Simulation summary

- RbCaSb (rubidium calcium antimonide) in P4/nmm: PET-OMat-S+D3(BJ) (machine-learned potential) heat of formation -0.8 eV/atom